Computed values

[r2SCAN] Ga4Cu3PtLa2 in P-4m2, #115: nearest neighbours (Cu–Ga) = 2.46 Å, nearest neighbours (Pt–Ga) = 2.52 Å, nearest neighbours (La–Ga) = 3.27 Å
[r2SCAN] K2RhAgH6 in P-3m1: nearest neighbours (Rh–H) = 1.67 Å, nearest neighbours (Ag–H) = 2.18 Å, nearest neighbours (K–H) = 2.84 Å
[r2SCAN+rVV10] Nb2Rb2P2S11 in P2_1/m, #11: nearest neighbours (P–S) = 1.98 Å, nearest neighbours (S–S) = 2.00 Å, nearest neighbours (Nb–S) = 2.35 Å, nearest neighbours (Rb–S) = 3.26 Å
[r2SCAN] Ruddlesden–Popper Ti2Gd2O5S2: nearest neighbours (Ti–O) = 1.80 Å, nearest neighbours (Gd–O) = 2.46 Å, nearest neighbours (Gd–S) = 2.82 Å
[r2SCAN+rVV10] Ag2SrSb2 in I4/mmm, #139: nearest neighbours (Ag–Sb) = 2.81 Å, nearest neighbours (Sr–Sb) = 3.56 Å
[r2SCAN+rVV10] Bi4PtMg10 in I4/m, #87: nearest neighbours (Mg–Pt) = 2.62 Å, nearest neighbours (Mg–Bi) = 2.94 Å
[r2SCAN] SrCaZr8P12O48 in P-1, #2: nearest neighbours (P–O) = 1.52 Å, nearest neighbours (Zr–O) = 2.01 Å, nearest neighbours (Ca–O) = 2.46 Å, nearest neighbours (Sr–O) = 2.56 Å
[r2SCAN] Au3AgLa2Ge4 in P-4m2, #115: nearest neighbours (Au–Ge) = 2.51 Å, nearest neighbours (Ag–Ge) = 2.65 Å, nearest neighbours (La–Ge) = 3.40 Å
[r2SCAN] Pd4BaF12 in Im-3m, #229: nearest neighbours (Pd–F) = 2.08 Å, nearest neighbours (Ba–F) = 2.78 Å
[r2SCAN+rVV10] CeTlSe2 in R-3m, #166: nearest neighbours (Ce–Se) = 2.98 Å, nearest neighbours (Tl–Se) = 3.32 Å
[r2SCAN] PtRh2Fe5 in I4/mmm, #139: nearest neighbours (Fe–Fe) = 2.57 Å, nearest neighbours (Fe–Pt) = 2.57 Å, nearest neighbours (Fe–Rh) = 2.58 Å
[r2SCAN+rVV10] C11H14N3O5P in P-1: nearest neighbours (H–O) = 0.98 Å, nearest neighbours (C–H) = 1.08 Å, nearest neighbours (N–N) = 1.14 Å, nearest neighbours (C–C) = 1.39 Å, nearest neighbours (C–O) = 1.39 Å, nearest neighbours (P–O) = 1.48 Å
[r2SCAN] Zr6GeP2 in P-62m, #189: nearest neighbours (Zr–Ge) = 2.68 Å, nearest neighbours (Zr–P) = 2.71 Å
[r2SCAN] SnCu3Cs2F12 in R-3m, #166: nearest neighbours (Cu–F) = 1.89 Å, nearest neighbours (Sn–F) = 1.98 Å, nearest neighbours (Cs–F) = 3.11 Å
[r2SCAN] In3PtMg3 in P6_3/mmc, #194: nearest neighbours (Mg–Pt) = 2.78 Å, nearest neighbours (Pt–In) = 2.83 Å
[r2SCAN] Al2CdTeO6 in C2/c, #15: nearest neighbours (Al–O) = 1.74 Å, nearest neighbours (Te–O) = 1.96 Å, nearest neighbours (Cd–O) = 2.20 Å
[r2SCAN+U] Rh3CoNa4O8 in R-3m, #166: nearest neighbours (Co–O) = 1.97 Å, nearest neighbours (Rh–O) = 2.05 Å, nearest neighbours (Na–O) = 2.33 Å
[r2SCAN+rVV10] Sn2PaNa3Se6 in C2/m, #12: nearest neighbours (Pa–Se) = 2.78 Å, nearest neighbours (Sn–Se) = 2.96 Å, nearest neighbours (Na–Se) = 2.97 Å
[r2SCAN+rVV10] TiSbS3 in Pnma: nearest neighbours (Ti–S) = 2.38 Å, nearest neighbours (Sb–S) = 2.51 Å
[r2SCAN] Ni2MgEuGe2 in P-3m1, #164: nearest neighbours (Ni–Ge) = 2.45 Å, nearest neighbours (Mg–Ni) = 2.58 Å, nearest neighbours (Eu–Ge) = 3.13 Å
[r2SCAN] ScMgInAl in Pmmm: nearest neighbours (Mg–In) = 3.04 Å, nearest neighbours (Sc–Al) = 3.04 Å
[r2SCAN] Ga2ZnIrBa in P4/mmm, #123: nearest neighbours (Ir–Ga) = 2.41 Å, nearest neighbours (Ir–Zn) = 2.46 Å, nearest neighbours (Ba–Zn) = 3.40 Å
[r2SCAN] Ir3Mn in Pm-3m, #221: nearest neighbours (Mn–Ir) = 2.70 Å
[r2SCAN] Sc2LiNaF8 in Cmmm, #65: nearest neighbours (Sc–F) = 1.96 Å, nearest neighbours (Li–F) = 2.04 Å, nearest neighbours (Na–F) = 2.23 Å